Simulation summary

Q: What does DFT (r2SCAN) give for CsHSe (space group P4/nmm)?
A: The formation energy is -0.8 eV/atom.
Experiment gives CsHSe (Pm-3m) a formation enthalpy of -36.7 kcal/mol (298 K).

Task: estimate the DFT (PBE) result for Li5BrCl4 (space group Cmcm).
Answer: formation energy -1.8 eV/atom

Q: What does DFT (r2SCAN) give for LiTaSiO5 (space group Cc)?
A: The formation energy is -3.0 eV/atom.

Task: estimate the DFT (r2SCAN) result for K3VO4 (space group Cmc21).
Answer: formation energy -2.3 eV/atom

Q: What does DFT (r2SCAN) give for Tl4Ca3F12 (space group R-3m)?
A: The formation energy is -3.0 eV/atom.

Q: What does DFT (r2SCAN) give for CoZnGe (space group Cmce)?
A: The formation energy is 0.2 eV/atom.

Q: What does DFT (r2SCAN) give for PaPdPtZn (space group P4/nmm)?
A: The formation energy is -0.7 eV/atom.

Q: What does DFT (r2SCAN) give for OsBe3 (space group I4/mmm)?
A: The formation energy is -0.3 eV/atom.

Q: What does r²SCAN+rVV10 give for RbAgCl4 (space group I4/mcm)?
A: The formation energy is -1.1 eV/atom.

Q: What does DFT (r2SCAN) give for CeCuP (space group P63/mmc)?
A: The formation energy is -1.1 eV/atom.

Task: estimate the r²SCAN+rVV10 result for PbHgF3 (space group I4/mmm).
Answer: formation energy -2.1 eV/atom

Q: What does DFT (r2SCAN) give for Cs2NaCoAs2 (space group C2/m)?
A: The formation energy is -0.4 eV/atom.